Calculations on TiGeO4 (space group Cmmm) (+0.5% biaxial strain parallel to (010)) with PBEsol yield a lowest optical phonon frequency at Γ (imaginary shown as negative) of 81.34 cm⁻¹.

With PET-OMat-S (machine-learned potential), we obtain for Cd2HgZnS4 (space group Cm) a lowest optical phonon frequency at Γ (imaginary shown as negative) of -95.71 cm⁻¹.